When InAs (110) (F-43m) grown on ZnGa<sub>2</sub>O<sub>4</sub> (110) (Fd-3m) is calculated with r2SCAN+rVV10, the work of separation is 1.12 J/m^2, the shortest interatomic distance across the interface is 2.16 Å and the interface dipole barrier is -0.62 eV. We ran r2SCAN with HSE06 band edges on a crystalline Zr<sub>3</sub>NbN<sub>4</sub> gate on a-HfSiO<sub>4</sub>, with 4.5 interfacial O atoms per nm² (remark: a learned potential made the glass; doubtful) and found that its Schottky barrier to the valence band is 3.895 eV. We ran r2SCAN+rVV10 on CoAl (110) (Pm-3m) grown on AcBr<sub>3</sub> (10-11) (P6<sub>3</sub>/m) (remark: this method failed a lab check: work of separation) and found that its work of separation is 0.53 J/m^2. We ran r2SCAN+rVV10 with HSE06 band edges on F-43m SiC(110) on F-43m YNiBi(110) and found that its valence band discontinuity ΔE<sub>v</sub> (positive if higher in SiC) is -2.08 eV and its conduction band discontinuity ΔE<sub>c</sub> (positive if higher in SiC) is -0.08 eV. When Ni<sub>3</sub>Si (111) (Pm-3m) deposited on MnTe (0001) (P6<sub>3</sub>/mmc) is calculated with r2SCAN+rVV10 with HSE06 band edges (remark: this method failed a lab check: a barrier's change between two metals on one substrate), the Schottky barrier to the conduction band is 0.97 eV and the Schottky barrier to the valence band is 0.10 eV. When HfSi (001) (Pnma) deposited on Al<sub>6</sub>Ge<sub>5</sub> (11-20) (R-3c) is calculated with r2SCAN+rVV10 with HSE06 band edges (remark: this method failed a lab check: a barrier's change between two metals on one substrate), the Schottky barrier to the conduction band is 0.56 eV and the Schottky barrier to the valence band is 0.24 eV. We ran r2SCAN+rVV10 on AlN (10-10) (P6<sub>3</sub>mc) grown on RuO<sub>2</sub> (110) (P4<sub>2</sub>/mnm) (remark: this method missed its lab check) and found that its bulk-crystal DC dielectric constant of the film material in the thickness direction is 7.74 and its bulk ε<sub>∞</sub>,zz of the film material (z along the film normal) is 4.19. We ran r2SCAN+rVV10 on Pnma PtSi(100) on F-43m CdSe(110) and found that its shortest interatomic distance across the interface is 2.28 Å and its interface dipole barrier is 0.16 eV. When TiSi<sub>2</sub> (010) (Cmcm) grown on TmIn<sub>3</sub> (100) (Pm-3m) is calculated with r2SCAN+rVV10, the work of separation is 2.25 J/m^2, the shortest interatomic distance across the interface is 2.65 Å and the contact potential difference Φ(TiSi<sub>2</sub>) − Φ(TmIn<sub>3</sub>) is 0.01 eV. We ran r2SCAN meta-GGA on a crystalline TaC gate on a-Al<sub>2</sub>O<sub>3</sub>, with 7 interfacial O atoms per nm² (remark: a learned potential made the glass; this method failed its lab check) and found that its WF_eff is 4.188 eV. We ran r2SCAN+rVV10 with HSE06 band edges on Ni<sub>5</sub>Ge<sub>3</sub> (001) (C2) deposited on ScAl<sub>3</sub>N<sub>4</sub> (010) (Cm) [wurtzite (11-20)] (remark: this method failed a lab check: a barrier's change between two metals on one substrate) and found that its Schottky barrier to the conduction band is 2.65 eV and its Schottky barrier to the valence band is 2.39 eV. We ran r2SCAN meta-GGA on the Ge (111)/TiGe<sub>2</sub> interface and found that its specific interfacial energy is 1.08 J/m^2. When W<sub>5</sub>Si<sub>3</sub> (110) (I4/mcm) grown on Li<sub>2</sub>PdO<sub>2</sub> (001) (Immm) is calculated with r2SCAN+rVV10 (remark: this method failed a lab check: work of separation), the work of separation is 2.13 J/m^2. When Ru(0001) on CaCO3(10−14) (calcite structure) is calculated with r2SCAN+rVV10 (remark: this method failed a lab check: a work of adhesion's change between two substrates), the work of separation is 0.81 J/m^2, the work of adhesion W<sub>ad</sub> (at most 2γ_metal) is 0.81 J/m^2 and the angle of contact is 138 degrees. We ran r2SCAN+rVV10 on NiGe (101) (Pnma) grown on Bi<sub>2</sub>Sn<sub>2</sub>O<sub>7</sub> (110) (Fd-3m) (remark: this method failed a lab check: work of separation) and found that its work of separation is 1.05 J/m^2. We ran r2SCAN+rVV10 with HSE06 band edges on CaS (100) (Fm-3m) with a SiC (110) (F-43m) overlayer and found that its valence band discontinuity ΔE<sub>v</sub> (positive if higher in SiC) is 0.26 eV and its conduction band discontinuity ΔE<sub>c</sub> (positive if higher in SiC) is -0.91 eV.